According to DFT (PBEsol), Co3Fe4 (#139) (at 16 GPa) has a volume strain εV of -6.208 %.

At the r2SCAN meta-GGA level, Cu21Ir2Ni (#10) shows a density of 10.52 g/cc, a mean nearest-neighbour distance of 2.511 Å, a lattice parameter a of 4.415 Å, a b-axis length of 10.20 Å, a c of 6.235 Å and a cell angle beta (conventional cell) of 90.32 degrees.

According to SCAN+rVV10, MnHgF6 (#12) has a maximum local spin moment of 2.709 μ_B.

According to MACE-MPA-0+D3(BJ) (machine-learned potential), C2F3N (#14) (at 1.5 GPa) (remark: doubtful: it relaxed to a cell whose proportions differ from the given one's by over 8%) has a volume per atom of 13 Å3/atom.

According to r2SCAN meta-GGA, Ca3BaSe4 (#65) has a S-wave velocity of the polycrystalline material of 2.729 km/s and an elastic-constant Debye temperature TD of 293.5 K.

According to TPSS, ZnCuRhMg (#47) has a density of states within about 0.2 eV of the Fermi energy of 0.274 states/eV per atom and an avg. Fermi velocity vF of 6.644 10⁵ m/s.

According to mBEEF, CrAg3 (I4/mmm) has a net magnetization of 0.0 μB per atom.

At the MACE-MPA-0 (machine-learned potential) level, Ti3HfSiC2 (#63) shows a Hill-averaged shear modulus GH of 96.37 GPa, an isotropic Young's modulus in the Voigt–Reuss–Hill (VRH) scheme of 246.7 GPa, a Voigt-Reuss-Hill Poisson ratio ν_VRH of 0.280, an isotropic aggregate VP of 6.889 km/s, a S-wave velocity of the polycrystalline material of 3.809 km/s and an elastic-constant Debye temperature TD of 532.5 K.